Simulation summary

formula, space group, case, method, remark, work function [eV]
ordered Hf0.5Ti0.5VO4, -, "film with its surfaces parallel to the (100) planes, around 10 Å in thickness, indices relative to the ordered structure's axes, outermost O exchanged for Se", HSE06 hybrid DFT, "doubtful: the k-mesh, or the interpolation on it, may be too coarse", 5.97
Ba3Rh, Cmcm, "(110) surface, 12.2 Å film", r2SCAN meta-GGA, -, 2.33